We ran r²SCAN-D4//ωB97X-D3(BJ) on the gas-phase dissociative electron attachment e⁻ + LaH → La⁻ + H (remark: not checked against measurements; an atom's spin-orbit lowering may be too small) and found that its 0 K thermochemical limit for the reaction is 2.22 eV. When the gas-phase reaction SiBr3N(CH3)2 → CH3NCH2 + SiHBr3 is calculated with ωB97M-V//PBE0-D3(BJ) in PySCF (remark: this method missed its lab check on main-group barriers), the ΔH‡(298 K), single step is 309.1 kJ mol⁻¹. We ran optB88-vdW//rev-vdW-DF2 on the reaction MoF6(g) + SiH2I2(g) → Mo(s) + SiF4(g) + 2 HF(g) + 2 I(g) (remark: this method missed its lab check, putting depositions too far uphill) and found that its reaction energy (electronic) is 0.04 eV, its Gibbs free energy of reaction at 200 °C and 1 bar partial pressure of each gas is -1.48 eV, its Gibbs free energy of reaction at 300 °C and 1 bar partial pressure of each gas is -1.82 eV and its Gibbs free energy of reaction at 400 °C and 1 bar partial pressure of each gas is -2.16 eV. We ran a collision-limit estimate on r²SCAN-D4//PBE0-D3(BJ) on the gas-phase reaction SiF3(OH) → SiF3 + OH (remark: not checked against measurements) and found that its upper bound on log10(k∞/s⁻¹) at 200 °C is -43.5, its upper bound on log10(k∞/s⁻¹) at 300 °C is -32.8 and its upper bound on log10(k∞/s⁻¹) at 400 °C is -25.3. We ran r²SCAN with a full core hole on an O atom (neighbours Ga at 1.84 Å (which has 4 O), Ga at 1.86 Å (5 O), Zn at 1.91 Å (5 O)) in a-InGaZnO (In:Ga:Zn = 1:3:2) (defect-free, quenched sample 3, 1 eV broadening, energy scale calibrated to ZnO's measured peak) (remark: not checked against measurements; a learned potential made the glass) and found that its maximum cross-section σ_max of the 1st of 3 O K-edge absorption peaks is 1.00 Mb, its X-ray absorption cross-section σ at the 2nd of 3 O K-edge peaks is 0.74 Mb and its O K-edge XANES peak cross-section (peak 3 of 3) is 0.40 Mb. When extra H atom at an interstitial site near the amorphous HfO2/amorphous InGaZn4O7 interface (4.7 Å into the amorphous HfO2 from interface 1, bonded to 1 O at charge +1, bonded to 3 Hf at charge -1) is calculated with TASK (remark: one site in one model; a metastable level in HSE06; the same calculation in HSE06 missed its lab check), the thermodynamic transition level ε(0/-1) relative to the valence band maximum of amorphous InGaZn4O7 is 0.20 eV. When BuNH2 adsorbed on W(110), with half a layer of O in threefold hollows (2×1) (coverage 0.88 per nm², intact) is calculated with r²SCAN+rVV10 (remark: not checked against measurements), the adsorption energy, negative when adsorption is favourable is -1.59 eV. When gaseous Zn(CF3) (name: (trifluoromethyl)zinc) is calculated with binary-encounter-Bethe (BEB) theory on Hartree-Fock orbitals with an ωB97M-V threshold (remark: not checked against measurements), the electron-impact total ionization cross section (TICS) at 70 eV is 6.72 Å², the electron-impact total ionization cross section (TICS) at 100 eV is 7.14 Å², the electron-impact total ionization cross section (TICS) at 200 eV is 6.63 Å², the electron-impact total ionization cross section (TICS) at 500 eV is 4.56 Å² and the electron-impact total ionization cross section (TICS) at 1000 eV is 2.99 Å². We ran r²SCAN+rVV10 on SiMe3F adsorbed on bare cubic TaN(100), distorted (coverage 0.65 per nm², intact) (remark: the thin slab distorts; the surface is metastable, as it has a lower form; at best metastable, as a reacted form is lower in r2SCAN+rVV10) and found that its energy cost of deforming the surface to its adsorbed geometry is 0.04 eV, its adsorbate deformation energy is 0.06 eV, its E_int between the deformed adsorbate and surface is -1.03 eV and its Ec^nl contribution to E_ads is -0.43 eV. When t-HfO2:Cd (P42/nmc) with 9.38% Cd on the cation sublattice and 4.69% charge-compensating V_O on the O sublattice (stress-free, one quasi-random Hf29Cd3O61 cell) is calculated with HSE06 on r²SCAN+rVV10 geometries (remark: not checked against measurements; the tetragonal cell is distorted, and is tetragonal only on average), the highest occupied electronic level measured from that of the polar Pca2_1 structure, with energies lined up at the anions is -0.05 eV and the E_CBM − E_CBM(polar Pca21 phase), aligned at the anions is 0.61 eV. When magnesium-doped ZrO2, monoclinic P21/c polymorph, 3.12% cation-site substitution, 1.56% of O sites vacant as compensation (clamped to the polar phase's (001) plane at +1% biaxial strain, in its own lowest orientation, one quasi-random Zr31MgO63 cell) is calculated with r²SCAN+rVV10, the mean Born dynamical charge of Mg is 2.28 e, the mean Born dynamical charge of Zr is 5.25 e and the mean Born dynamical charge of O is -2.62 e. When gaseous SnH2(py) (name: dihydrido(pyridine)tin) is calculated with binary-encounter-Bethe (BEB) theory on Hartree-Fock orbitals with an ωB97M-V threshold (remark: not checked against measurements), the maximum total electron-impact ionization cross section is 17.2 Å² and the electron energy at the ionization cross section maximum is 65 eV. When electron-impact ion-pair formation from gas-phase MoH5 giving rearranged MoH4⁺ and H⁻ is calculated with ωB97M-V//ωB97X-D3(BJ) (remark: not checked against measurements), the 0 K thermochemical limit for the reaction is 9.24 eV. When F substituting for O paired with the F interstitial in InGaZnO4 (P2/m, no. 10) (Ga and Zn ordered in rows, charge +1, spin 1/2, on the O site with 2 Ga and 2 Zn at a mean 1.99 Å, about C1 symmetry, nucleus: O with 1 Ga at 1.90 Å and 2 Zn at 2.00 to 2.02 Å, 2.29 Å from the atom with the most spin) is calculated with PBEsol on HSE06 geometries, the ¹⁷O Fermi contact term is -43.9 MHz, the b(¹⁷O) in A∥ = a + 2b is -60.0 MHz, the ¹⁷O CQ is -4.80 MHz and the site spin magnetisation (Voronoi-cell integration) is 0.381 electrons. We ran HSE06 on r²SCAN geometries on an O atom (bonded to 1 In, 1 Ga and 1 Zn; 2.22 Å from the defect) at an O vacancy (charge +2; the missing O was bonded to 3 In and 1 Zn; nearest metals In at 2.1 Å, In at 2.4 Å, Zn at 2.5 Å, In at 2.8 Å and Zn at 3.1 Å) in a-InGaZnO (In:Ga:Zn = 2:1:1) (remark: such values missed their lab check; a learned potential made the glass; includes a lasting rearrangement of the glass) and found that its nuclear quadrupole coupling constant C_Q of ¹⁷O is 5.32 MHz. We ran r²SCAN+rVV10 on a shorted capacitor of wurtzite AlN (0001) between Nb(110) electrodes (8 cation planes thick, bcc Nb strained to fit the film, abrupt single-domain model, planes counted from the interface that the polarization points away from) (remark: not checked against measurements) and found that its N(EF) in cation plane 7 is 0.0041 per eV per cation and its N(EF) in cation plane 8 is 0.023 per eV per cation. When interstitial Al in CuAl (C2/m) (having pushed one Cu off its site, cell with β = 125°) is calculated with PBEsol + defect scattering theory (remark: not checked against measurements; less reliable, as a host atom has left its site), the Tr(Δρ0)/(3c) (c → 0) is 6.40 μΩ cm per at.%. We ran HSE06 on one N atom replacing one O atom in amorphous In-Ga oxide (In:Ga atomic ratio 2:1) (at an O site originally bonded to Ga at 1.86 Å, Ga at 1.94 Å, In at 2.26 Å) (remark: a learned potential made the glass; not checked against measurements, and a related check on crystals missed; the RPA puts such levels lower in energy; one site in one model) and found that its trap depth Ec − Et (+1/-1) is 0.49 eV. We ran CCSD(T) with measured sublimation enthalpies on the reaction Ir(C2H4)2(acac)(g) + 5/2 H2(g) → Ir(s) + 2 C2H4(g) + 2 CO(g) + 3 CH4(g) (acac: acetylacetonate) and found that its enthalpy of reaction at 298 K is -0.99 eV. When wurtzite ZnO alloyed with Mg at 50% of cation sites, with Mg filling contiguous (0001) planes in turn (stress-free, Zn24Mg24O48 cell, single domain) is calculated with r2SCAN (remark: the same calculation in r2SCAN+rVV10 missed its lab check), the 33 component of the piezoelectric strain tensor d is 16.2 pm/V, the 31 component of the piezoelectric strain tensor d is -7.0 pm/V, the 15 component of the piezoelectric strain tensor d is -9.5 pm/V and the film piezoelectric modulus d33,f under substrate clamping, along c is 8.35 pm/V. When WSi2 thermal ALD with alternating W(CH3)6 and Si3H8 pulses, W(CH3)6 first, on Si-terminated tetragonal WSi2(112) (doses: 10 Pa for 2 s then 100 Pa for 10 s, with 5 s purges) is calculated with a mean-field microkinetic model on optB88-vdW//rev-vdW-DF2 (worse than guessing on published processes) (remark: this model missed its lab check; growth from the precursor alone may be false; the model has no sink for the precursor's carbon, so any that stays limits growth; saturation is unsure, as dense layers rebuild the surface; no growth of WSi2, with solid C favoured; that may be false, as this functional puts deposition too far uphill; not yet steady), the net Si loading per cycle at T = 200 °C is 0.00 atoms/nm² and the net W loading per cycle at T = 200 °C is 0.00 atoms/nm². We ran RPBE ΔSCF on r²SCAN+rVV10 geometries on a surface Ru atom (bonded to 6 Al and 4 Ru, and to S and O of the adsorbate; 0.1 Å above the adsorbate-free surface's top heavy atom) beside reacted SOCl2 (split into OS (on Al and Ru) and 2 × Cl (on Al and Ru)) on clean RuAl(110) slab (coverage 1.00 per nm²) (remark: its lab check passed, but had no case like this; other products may be lower) and found that its Ru 3d5/2 core-level shift with respect to the substrate line is 0.36 eV. When the Cu interstitial in Ta3N5 (Cmcm, no. 63) is calculated with HSE06 (remark: a lower state may be missing; a further charge may be stable; this method missed its lab check), the lowest stable defect charge state is 0.00 e. When the second transition state in the aqueous cleavage of the Si-Cl bond of SiH3-Cl by acid hydrolysis with H3O⁺ (3 further explicit waters, etchant at 1 mol/L, associative path; at this point: Si-Cl breaks and H transfer) is calculated with B3LYP-D4/C-PCM, the Si–Cl distance to the leaving group is 2.807 Å and the imaginary-mode frequency νi (magnitude) is 538 cm^-1. We ran binary-encounter-Bethe (BEB) theory on Hartree-Fock orbitals with an ωB97M-V threshold on gaseous C2F5COF (name: pentafluoropropionyl fluoride) and found that its maximum total electron-impact ionization cross section is 10.3 Å². We ran r²SCAN+rVV10 on the reaction RuCp2 → C10H9Ru* + H* (by C-H scission; RuCp2 = bis(cyclopentadienyl)ruthenium) at a full inhibitor layer of ethanol (bound by EtOH → C2H5O* + ½ H2; 5.7 per nm²), less one molecule per cell, on bare Ru(0001) (1.57 nm² cell) (remark: the inhibitors move aside, over an unknown barrier) and found that its length of the reacting C–H bond in the transition-state structure is 1.48 Å, its length of the reacting H–Ru bond in the transition-state structure is 1.67 Å and its length of the reacting C–Ru bond in the transition-state structure is 2.07 Å. When gaseous LaCl3(C2H4)⁺ (doublet, cation of: trichloro(ethylene)lanthanum) is calculated with ωB97X-D3(BJ), the most positive spin population of an individual chlorine atom from Hirshfeld analysis is 0.26 and the Hirshfeld spin population on the ethylene ligand is 0.72. We ran PBE0-D4//rev-vdW-DF2 on solid Ta(C7H7)(C5H4Me) (C7H7 has SMILES C1=CC=C[CH-]C=C1) (molecular crystal, space group P21/c, 4 formula units per primitive cell) (remark: the same calculation in rev-vdW-DF2 missed its lab check on differences between like compounds) and found that its vibrationless sublimation energy Δ_subE at 0 K is 91.3 kJ mol⁻¹, its molar enthalpy of sublimation at T = 298 K, taken as the electronic sublimation energy minus 2RT is 86.3 kJ mol⁻¹ and its ΔE_disp (D4 part of the static sublimation energy) is 92.8 kJ mol⁻¹. When an O atom (bonded to 4 In at 2.05 to 2.28 Å) in amorphous In2O3 (defect-free, quenched sample 2) is calculated with HSE06 on r²SCAN geometries (remark: such values missed their lab check; a learned potential made the glass), the nuclear quadrupole coupling constant C_Q of ¹⁷O is -2.35 MHz. We ran DD-PBE0 on HSE06 geometries on P on Al's site in wurtzite AlN (P63mc) (charge -1, spin 1/2, about Cs symmetry, nucleus: P with 2 N at 1.77 Å, part of the defect and with the most spin) (remark: this charge is never the stable one) and found that its site spin magnetisation (Voronoi-cell integration) is 0.501 electrons. When a 5-layer stack of BN in Ab Ca Ab Bc Cb stacking (sites lettered from the bottom, anions in capitals) is calculated with rev-vdW-DF2 (remark: not checked against measurements), the lattice constant (fixed at the monolayer value) is 2.509 Å, the interlayer adhesion energy per interface is 21.27 meV/Å^2, the dipole potential step (upper vacuum relative to lower vacuum) is 146.5 mV and the 2D electric polarization along the upward surface normal is 1.297 pC/m. We ran r2SCAN on H in fcc Rh (at the Σ3 (112)[1-10] STGB) (interstitial, 5.65 solute atoms per nm²) and found that its shortest H-Rh contact is 1.83 Å, its Bader charge qB of the H impurity is -0.13 e and its dilation normal to the GB plane relative to the clean GB is 0.10 Å.